compound, case, method, remark, result
"Si(111) with a full layer of F, one on each top Si atom", "etch step (*Si)2SiF2 + F(g) → (*Si)SiF3 + *Si• (F• breaking the Si-Si back bond; once the site has reacted with 1 F2), 1.15 nm² slab cell", r²SCAN+rVV10, an adsorbed atom starts beneath the surface; the path was followed in a higher electronic state, ZPVE correction to ΔE_rxn (product relative to separated reactants) 0.07 eV
"otherwise adsorbate-free Si0.5Ge0.5(001) 2×1 surface, epitaxially strained to Si (−2.0%)", "reaction H* + H* → H2(g) (recombinative desorption) at neighbouring atoms of two dimers in one row (Ge-H and Ge-H), in-plane supercell area 2.36 nm²", r²SCAN+rVV10, "a state with two lone dangling bonds may have a lower, spin-polarized form; one random arrangement of the alloy", difference in zero-point energy between the separated products and the reactant state (products minus reactant) -0.14 eV